The band of the symmetric stretch of H bonded to Hf and Si (mixed with the antisymmetric stretch of H bonded to Hf and Si; 2 modes per cell) at the reacting site after the step O-H* + SiH3(NSi2H6) → O-SiH3* + disilazane on hydroxylated monoclinic HfO2(-111), with 2.3 terminal OH and 2.3 bridging OH per nm² (1.3 nm² cell) was studied in DFT (PBEsol) (remark: not checked against measurements; the product may have lower forms), where its infrared band strength per cell for out-of-plane polarisation equals 84 km/mol.